GaN, N vacancy adjacent to a substitutional Mn impurity at the Ga site, charge +1, spin 2, about Cs symmetry, nucleus: Ga with 4 N at 1.93 to 1.98 Å, 3.12 Å from the atom with the most spin, mean of 2 alike | r²SCAN on HSE06 geometries (remark: the isotropic part lacks core polarization; in a test radical the isotropic part was over 25% off the all-electron value) | isotropic hf interaction constant a of ⁶⁹Ga: 10.5 MHz | anisotropic part (A∥ − a_iso)/2 of the ⁶⁹Ga hyperfine interaction: 0.62 MHz